Calculated properties

[WC] calcium iron nickel arsenide CaFeNiAs2 in No. 119, (100) facet, film 6.0 angstroms in thickness (remark: not the ground state): density of states N(E) averaged over approximately EF ± 0.2 eV = 0.741 states/eV per atom, spin polarization ratio near the Fermi energy = -24.11 %, largest local magnetic moment (spin contribution) = 2.437 Bohr magnetons
[HSE06] Ta7Mo intermetallic in No. 139, (100) facet, film 9.2 angstroms in thickness (remark: doubtful): density of states N(E) averaged over approximately EF ± 0.2 eV = 0.783 states/eV per atom
[PBEsol] Zr6MoRh intermetallic in No. 139: density of states N(E) averaged over approximately EF ± 0.2 eV = 1.053 states/eV per atom, G_Hill = 46.50 GPa, VRH-averaged elastic modulus E = 123.7 GPa, elastic modulus C11 = 182.8 GPa, elastic modulus C12 = 111.4 GPa, elastic modulus C13 = 87.16 GPa
[r2SCAN] Mg6PtAg2 intermetallic in No. 164, (10-10) facet, film 4.1 angstroms in thickness (remark: doubtful): density of states N(E) averaged over approximately EF ± 0.2 eV = 0.358 states/eV per atom
[rVV10] Hf3ZrSeTe7 in Cm, sheet, 1 layer: density of states N(E) averaged over approximately EF ± 0.2 eV = 0.229 states/eV per atom
[SOGGA] Hf2Mn3Ge in P63/mmc, (10-10) surface, 12.8 Å film: density of states N(E) averaged over approximately EF ± 0.2 eV = 1.050 states/eV per atom, spin polarization ratio near the Fermi energy = 24.37 %, largest local magnetic moment (spin contribution) = 3.165 Bohr magnetons
[r2SCAN] TiCo3, (0001) film, about 8 Å thick, with Ta for the outermost Ti: density of states N(E) averaged over approximately EF ± 0.2 eV = 0.591 states/eV per atom, spin polarization ratio near the Fermi energy = -75.33 %, largest local magnetic moment (spin contribution) = 1.428 Bohr magnetons
[PBEsol] Au3AgZn4 in R-3m, (11-20) surface, 6.6 Å film: density of states N(E) averaged over approximately EF ± 0.2 eV = 0.294 states/eV per atom
[PBEsol] NbPd2Al3 in P4/mmm, (101) surface, 8.5 Å film: density of states N(E) averaged over approximately EF ± 0.2 eV = 0.515 states/eV per atom
[HISS] MoPt4 in I4/m, (100) surface, 9.3 Å film: density of states N(E) averaged over approximately EF ± 0.2 eV = 0.559 states/eV per atom
[r2SCAN+SOC] Ti3SnC in P4/mbm, (100) surface, 11.8 Å film: density of states N(E) averaged over approximately EF ± 0.2 eV = 0.965 states/eV per atom
[PBEsol] HfNbSn intermetallic in No. 139, (100) facet, film 4.0 angstroms in thickness: density of states N(E) averaged over approximately EF ± 0.2 eV = 1.263 states/eV per atom
[r2SCAN] yttrium nickel zinc silicide YNiZnSi2 in No. 119: density of states N(E) averaged over approximately EF ± 0.2 eV = 0.216 states/eV per atom
[optB86b-vdW] InTeS2 in No. 166: density of states N(E) averaged over approximately EF ± 0.2 eV = 0.336 states/eV per atom, mean Fermi velocity ⟨vF⟩ = 5.536 10⁵ m/s
[PBEsol] HgAsP in No. 160: density of states N(E) averaged over approximately EF ± 0.2 eV = 0.066 states/eV per atom, G_Hill = 13.10 GPa, VRH-averaged elastic modulus E = 33.47 GPa, elastic modulus C11 = 91.57 GPa, elastic modulus C12 = 22.62 GPa, elastic modulus C13 = 15.37 GPa
[LDA] calcium iron iridium phosphide CaFeIrP2 in No. 119, (100) facet, film 5.8 angstroms in thickness: density of states N(E) averaged over approximately EF ± 0.2 eV = 0.724 states/eV per atom